Calculated properties

C7H6ClNO (P21/c, No. 14) was studied in r2SCAN+rVV10, where its EFG Vzz (O) equals 20.2 ×10²¹ V/m², its EFG asymmetry (O) equals 0.66, its magnitude of the O quadrupole coupling constant equals 12.5 MHz, its highest nuclear quadrupole resonance frequency of oxygen equals 3.50 MHz, its EFG Vzz (N) equals -10.7 ×10²¹ V/m² and its EFG asymmetry (N) equals 0.65. Within DFT (r2SCAN), lithium triniobate (C2/c, No. 15) is found to have an electron effective mass m* along a direction tilted 9° from the reciprocal axis a* of 1.0 m0, a b-axis electron effective mass of 2.2 m0 and an effective mass mn* for electrons 9° away from the c axis of 2.4 m0. Within DFT (r2SCAN), ZrTi5C6 (C2/m, No. 12) is found to have a mean atoms-in-molecules (AIM) charge on Zr of 1.98 e, a mean atoms-in-molecules (AIM) charge on Ti of 1.79 e and a mean atoms-in-molecules (AIM) charge on C of -1.82 e. Within r2SCAN + SOC, C15H10KNO5 (P21, No. 4) is found to have a VB spin splitting of 1 meV and a spin splitting ΔCB of 0.00 meV. HfTiSe4 (P2/m) was studied in r2SCAN+rVV10, where its B equals 29.6 GPa. Within DFT (r2SCAN), ZrCuSi (Pnma) is found to have an EFG Vzz (Zr) of -4.09 ×10²¹ V/m², an EFG asymmetry (Zr) of 0.49, a magnitude of the Zr quadrupole coupling constant of 17.4 MHz, a highest nuclear quadrupole resonance frequency of zirconium of 5.01 MHz, an EFG Vzz (Cu) of 1.61 ×10²¹ V/m² and an EFG asymmetry (Cu) of 0.56. Pt3AgP (C2/m) was studied in DFT (r2SCAN), where its volume-normalized absorption cross section of a small nanosphere in water (400–700 nm) equals 20 μm²/μm³ and its volume-normalized absorption cross section of a small nanosphere in water (700–1350 nm) equals 5.5 μm²/μm³. Pb2PoI2 (R-3m, No. 166) was studied in r2SCAN+rVV10, where its shortest Pb–I distance equals 3.24 angstrom and its shortest Pb–Po distance equals 3.31 angstrom. Within DFT (r2SCAN), Sr5PtAg (P21/m, No. 11) is found to have a shortest Sr–Pt distance of 3.06 angstrom and a shortest Sr–Ag distance of 3.24 angstrom. VCoPt3 (C2/c, No. 15) was studied in DFT (r2SCAN), where its formation energy per atom equals -0.4 eV/atom. Nd2MoO4(SeO3)2 (P-1) was studied in DFT (r2SCAN), where its elastic modulus c24 equals -6.6 GPa, its elastic modulus c25 equals -0.7 GPa, its elastic modulus c26 equals 9.2 GPa, its elastic modulus c34 equals 3.7 GPa, its elastic modulus c35 equals -10.3 GPa and its elastic modulus c36 equals 2.7 GPa. Dy3Co6Sn5 (Immm, No. 71) was studied in DFT (r2SCAN), where its elastic modulus c11 equals 188 GPa, its elastic modulus c12 equals 69.3 GPa, its elastic modulus c13 equals 76.7 GPa, its elastic modulus c22 equals 161 GPa, its elastic modulus c23 equals 61.0 GPa and its elastic modulus c33 equals 164 GPa. NiGeO3 (R-3) was studied in r2SCAN+U, where its elastic modulus c15 equals 18.2 GPa. C18H12N2NiS2 (P21/c, No. 14) was studied in r2SCAN+rVV10, where its formation energy per atom equals 0.0 eV/atom. Within DFT (r2SCAN), Y6Pd2N (P21/c, No. 14) is found to have an yttrium 4d density of states at the Fermi energy per eV per yttrium atom of 1.12, a palladium 4d density of states at the Fermi energy per eV per palladium atom of 0.16 and a nitrogen 2p density of states at the Fermi energy per eV per nitrogen atom of 0.076. TlBa2PuF8 (I-4m2, No. 119) was studied in DFT (r2SCAN), where its spacing between the uppermost valence band and the next one of like spin equals 0.25 eV and its energy distance to the opposite-spin VBM equals 0.03 eV. Rb2Tl2Te2S (C2/m, No. 12) was studied in r2SCAN+rVV10, where its average Bader volume of Rb equals 31.0 Å3, its average Bader volume of Tl equals 32.0 Å3, its average Bader volume of Te equals 53.0 Å3 and its average Bader volume of S equals 34.7 Å3. Th2RuPt3Si4 (P-4m2, No. 115) was studied in DFT (r2SCAN), where its thorium 6d density of states at the Fermi energy per eV per thorium atom equals 0.42, its thorium 5f density of states at the Fermi energy per eV per thorium atom equals 0.21, its ruthenium 4d density of states at the Fermi energy per eV per ruthenium atom equals 0.31, its platinum 5d density of states at the Fermi energy per eV per platinum atom equals 0.099 and its silicon 3p density of states at the Fermi energy per eV per silicon atom equals 0.18. Within DFT (r2SCAN), Y4Ti2Nb2O15 (Imm2) is found to have a mean atoms-in-molecules (AIM) charge on Y of 2.26 e, a mean atoms-in-molecules (AIM) charge on Ti of 2.36 e, a mean atoms-in-molecules (AIM) charge on Nb of 2.88 e and a mean atoms-in-molecules (AIM) charge on O of -1.30 e. Within DFT (r2SCAN), CaNi2In (Pmma, No. 51) is found to have a formation energy per atom of -0.3 eV/atom. CaIrZnGe (R3m, No. 160) was studied in DFT (r2SCAN), where its Ge 4p electron count per atom (filled states) equals 3.4 and its occupied Ge 4p band centre relative to EF equals -3.53 eV. Within DFT (r2SCAN), pyrite-type osmium diselenide is found to have a mean atoms-in-molecules (AIM) charge on Os of 0.40 e and a mean atoms-in-molecules (AIM) charge on Se of -0.20 e. Zr6SnSb (Amm2, No. 38) was studied in DFT (r2SCAN), where its total DOS at the Fermi energy calculated with SOC equals 0.67 per eV per atom. Within r2SCAN+rVV10, TlTbS2 (R-3m, No. 166) is found to have an elastic modulus c11 of 97.1 GPa, an elastic modulus c12 of 27.4 GPa, an elastic modulus c13 of 34.0 GPa, an elastic modulus c33 of 90.6 GPa, an elastic modulus c44 of 30.8 GPa and an elastic modulus c14 of 12.0 GPa. Within r2SCAN+rVV10, Sr2ZnSe3 (Pnma, No. 62) is found to have a formation energy per atom of -1.8 eV/atom. Within DFT (r2SCAN), Sc3Co2 (C2/m, No. 12) is found to have a shear modulus μ of 29.1 GPa, a modulus of elasticity of 76.8 GPa, a Poisson's ratio of 0.32, a mass per unit volume of 4.64 g/cm^3, a B of 70.7 GPa and a universal elastic anisotropy (AU) of 0.29. PrRhGe3 (I4mm, No. 107) was studied in DFT (r2SCAN), where its Pr 5d electron count per atom (filled states) equals 2.2, its occupied Pr 5d band centre relative to EF equals -3.03 eV, its Rh 4d electron count per atom (filled states) equals 8.4, its occupied Rh 4d band centre relative to EF equals -3.25 eV, its Ge 4s electron count per atom (filled states) equals 1.4 and its occupied Ge 4s band centre relative to EF equals -8.78 eV. Within DFT (r2SCAN), Co2Pd (I4/mmm, No. 139) is found to have a shear modulus μ of 88.7 GPa, a modulus of elasticity of 230 GPa, a Poisson's ratio of 0.30, a mass per unit volume of 10.1 g/cm^3, a B of 187 GPa and a universal elastic anisotropy (AU) of 1.0. Within DFT (r2SCAN), Ba4AgBi3O12 (Im-3m, No. 229) is found to have an atomic volume of 16 Å3/atom. Mg2Zr2Pd3 (R3m, No. 160) was studied in DFT (r2SCAN), where its volume-normalized absorption cross section of a small nanosphere in water (400–700 nm) equals 20 μm²/μm³ and its volume-normalized absorption cross section of a small nanosphere in water (700–1350 nm) equals 6.6 μm²/μm³. The 119Sn Mössbauer effect in Sr2Au2Sn (C2/c, No. 15) was studied in DFT (r2SCAN), where its isomer shift (IS) at the Sn site relative to CaSnO3 or SnO2 equals 1.86 mm/s, its quadrupole splitting (QS) at the Sn site equals -0.63 mm/s, its EFG Vzz (Sn) equals 7.59 ×10²¹ V/m² and its EFG asymmetry (Sn) equals 0.22. RbTlMgBr6 (P312, No. 149) was studied in r2SCAN+rVV10, where its effective hole mass parallel to the ab plane equals 2.9 m0 and its mh* along c equals 46 m0.